| crystal | symmetry | case | theory | remark | result | measured |
|---|---|---|---|---|---|---|
| Sr₃Ga₂Al₂ | C2/m, no. 12 | Cd substitutional on Al (Cd_Al), 1 in 8 | r2SCAN | - | a-axis lattice constant 12.06 Å; length of lattice vector b 4.504 Å; unit cell dimension c 8.577 Å; average distance from the dopant site to its 3 nearest neighbors 2.705 Å; volumetric strain based on volume per atom 0.763 % | - |
| InGa3Al2As6 | P1 | - | r2SCAN | - | a-axis lattice constant 4.061 Å; length of lattice vector b 7.043 Å; unit cell dimension c 10.74 Å | - |
| aluminium nitride | F-43m, no. 216 | Hf substitutional on Al (Hf_Al), 3.7% Hf | r2SCAN | - | a-axis lattice constant 4.392 Å; average distance from the dopant site to its 4 nearest neighbors 2.032 Å; volumetric strain based on volume per atom 1.526 % | - |
| In₃AlP₃Sb | Pm, no. 6 | - | r2SCAN | - | a-axis lattice constant 7.288 Å; length of lattice vector b 4.200 Å; unit cell dimension c 7.335 Å | - |
| GdNiAl | P-62m, no. 189 | Zr substitutional on Gd (Zr_Gd), 1 in 9 | PBEsol | - | a-axis lattice constant 6.822 Å; unit cell dimension c 3.905 Å; average distance from the dopant site to its 11 nearest neighbors 2.924 Å; volumetric strain based on volume per atom -1.413 % | - |
| Zn₆SSe₅ | Pmm2, no. 25 | In substitutional on Zn (In_Zn) (site 3 of 4), 1 in 24 | r2SCAN | - | a-axis lattice constant 3.990 Å; length of lattice vector b 12.03 Å; unit cell dimension c 5.647 Å; average distance from the dopant site to its 4 nearest neighbors 2.691 Å; volumetric strain based on volume per atom 1.882 % | - |
| Sc₂Rh₄InAl | P4/mmm, no. 123 | - | r2SCAN | - | a-axis lattice constant 4.436 Å; unit cell dimension c 6.325 Å; density ρ 8.583 g/cc; average nearest-neighbor distance ⟨d_NN⟩ 2.704 Å; average distance between In and its 8 nearest neighbours 2.765 Å | - |
| Ti₂Cr₂C₃ | R-3m, no. 166 | - | PBEsol | - | a-axis lattice constant 2.935 Å; unit cell dimension c 28.14 Å; density ρ 5.595 g/cc; average nearest-neighbor distance ⟨d_NN⟩ 2.030 Å; shortest interatomic distance d_min 2.014 Å | - |
| LaNi₄Ge₂ | I4/mcm, no. 140 | - | r2SCAN | - | a-axis lattice constant 7.421 Å; unit cell dimension c 7.442 Å; density ρ 8.410 g/cc; average nearest-neighbor distance ⟨d_NN⟩ 2.482 Å; shortest interatomic distance d_min 2.384 Å | - |
| MnFe₃Co | Imm2, no. 44 | - | PBEsol | doubtful | a-axis lattice constant 2.412 Å; length of lattice vector b 3.485 Å; unit cell dimension c 12.10 Å; density ρ 9.191 g/cc; average nearest-neighbor distance ⟨d_NN⟩ 2.409 Å; shortest interatomic distance d_min 2.403 Å | - |
| As₅Te₇I | P1, no. 1 | Si substitutional on As (Si_As) (site 1 of 5), 1 in 10 | rev-vdW-DF2 | - | a-axis lattice constant 4.042 Å; length of lattice vector b 7.398 Å; unit cell dimension c 13.57 Å; average distance from the dopant site to its 3 nearest neighbors 2.663 Å; volumetric strain based on volume per atom -1.332 % | - |
| MgLa₂Zn₄In₃ | C222, no. 21 | Hg substitutional on In (Hg_In) (4-fold site), 1 in 9 | r2SCAN | - | a-axis lattice constant 6.339 Å; length of lattice vector b 6.351 Å; unit cell dimension c 11.30 Å; average distance from the dopant site to its 4 nearest neighbors 2.710 Å; volumetric strain based on volume per atom -0.218 % | - |
| NaZr3O6 | Cm | - | r2SCAN | - | a-axis lattice constant 14.41 Å; length of lattice vector b 3.207 Å; unit cell dimension c 5.587 Å; density ρ 5.055 g/cc; average nearest-neighbor distance ⟨d_NN⟩ 2.100 Å; β angle of the conventional unit cell 92.32 degrees | - |
| HfZrV₄ | F-43m, no. 216 | Mn substitutional on Hf (Mn_Hf), 1 in 4 | PBEsol | - | a-axis lattice constant 7.189 Å; average distance from the dopant site to its 16 nearest neighbors 2.965 Å; volumetric strain based on volume per atom -1.936 % | - |
| calcium tellurate | Pbcn, no. 60 | - | HSE06 | - | a-axis lattice constant 5.254 Å; length of lattice vector b 12.69 Å; unit cell dimension c 4.994 Å | - |
| Pt₄PdAu | P4/mmm, no. 123 | - | r2SCAN | - | a-axis lattice constant 2.800 Å; unit cell dimension c 11.94 Å | - |
| MoSi2-type Ti₂Pd | I4/mmm, no. 139 | Ag substitutional on Ti (Ag_Ti), 1 in 18 | r2SCAN | - | a-axis lattice constant 3.093 Å; unit cell dimension c 10.02 Å; average distance from the dopant site to its 14 nearest neighbors 2.967 Å; volumetric strain based on volume per atom 0.279 % | - |
| InAuZrTe₃ | P-1, no. 2 | Hg substitutional on In (Hg_In), 1 in 6 | PBEsol | - | a-axis lattice constant 4.036 Å; length of lattice vector b 8.708 Å; unit cell dimension c 9.983 Å; average distance from the dopant site to its 7 nearest neighbors 3.358 Å; volumetric strain based on volume per atom 0.167 % | - |
| Sc4FeCo3 | I4/mmm | - | r2SCAN | - | a-axis lattice constant 4.380 Å; unit cell dimension c 12.38 Å | - |
| Ti₂Pt₂SSe₇ | P3m1, no. 156 | Sb substitutional on Se (Sb_Se) (site 6 of 7), 1 in 21 | r2SCAN+D3(BJ) | - | a-axis lattice constant 3.634 Å; unit cell dimension c 22.46 Å; average distance from the dopant site to its 3 nearest neighbors 2.793 Å; volumetric strain based on volume per atom -0.405 % | - |
| divanadium trioxide | C2/m, no. 12 | - | r2SCAN | - | a-axis lattice constant 10.87 Å; length of lattice vector b 2.740 Å; unit cell dimension c 6.810 Å; density ρ 5.236 g/cc; average nearest-neighbor distance ⟨d_NN⟩ 1.893 Å; β angle of the conventional unit cell 110.4 degrees | V2O3 (corundum, R-3c): density = 4.87 g/cm³ (given as specific gravity) |
| RbCl₂F | P4/mmm, no. 123 | - | HSE06 | - | a-axis lattice constant 3.991 Å; unit cell dimension c 7.014 Å | - |
| HfZrBiSb | P-3m1 | Sn substituting for Sb (next to 6 Zr), 1 in 8 | r2SCAN | - | a-axis lattice constant 4.153 Å; unit cell dimension c 13.63 Å; average distance from the dopant site to its 6 nearest neighbors 2.867 Å; volumetric strain based on volume per atom 0.052 % | - |
| Pb₂HgF₆ | Immm, no. 71 | - | HSE06 | - | a-axis lattice constant 4.166 Å; length of lattice vector b 5.798 Å; unit cell dimension c 12.26 Å; density ρ 8.176 g/cc; average nearest-neighbor distance ⟨d_NN⟩ 2.426 Å; shortest interatomic distance d_min 2.380 Å | - |
| strontium tellurite | P2₁/c, no. 14 | Se substitutional on Te (Se_Te), 1 in 8 | HSE06 | - | a-axis lattice constant 6.834 Å; length of lattice vector b 7.229 Å; unit cell dimension c 8.673 Å; average distance from the dopant site to its 3 nearest neighbors 1.694 Å; volumetric strain based on volume per atom -0.725 % | - |
| Ti3ZnN | Cmcm | C substituting for N, 1 in 6 | r2SCAN | - | a-axis lattice constant 3.069 Å; length of lattice vector b 10.65 Å; unit cell dimension c 8.313 Å; average distance from the dopant site to its 6 nearest neighbors 2.102 Å; volumetric strain based on volume per atom 0.638 % | - |
| trigonal GST147 | - | Ru substitutional on Ge (Ru_Ge), 1 in 4 | r2SCAN+rVV10 | - | a-axis lattice constant 4.257 Å; unit cell dimension c 24.04 Å; average distance from the dopant site to its 6 nearest neighbors 2.718 Å; volumetric strain based on volume per atom -1.019 % | - |
| NbW₃Se₄Te₄ | P3m1, no. 156 | Mo substitutional on W (Mo_W) (site 2 of 3), 1 in 9 | r2SCAN+rVV10 | - | a-axis lattice constant 3.458 Å; unit cell dimension c 27.11 Å; average distance from the dopant site to its 6 nearest neighbors 2.636 Å; volumetric strain based on volume per atom 0.028 % | - |
| UPd2Ga | Pnma | - | PBEsol | - | a-axis lattice constant 7.739 Å; length of lattice vector b 6.706 Å; unit cell dimension c 5.517 Å | - |
| Mn₂FeCo | Pmm2, no. 25 | - | PBEsol | - | a-axis lattice constant 2.436 Å; length of lattice vector b 3.877 Å; unit cell dimension c 4.249 Å | - |
| Mg4Rh5Zn | P4/mmm | - | r2SCAN | - | a-axis lattice constant 3.071 Å; unit cell dimension c 15.34 Å | - |
| MgScPd₄Ga₂ | P4/mmm, no. 123 | Cu substitutional on Pd (Cu_Pd), 1 in 16 | r2SCAN | - | a-axis lattice constant 4.447 Å; unit cell dimension c 6.211 Å; average distance from the dopant site to its 14 nearest neighbors 2.882 Å; volumetric strain based on volume per atom -0.457 % | - |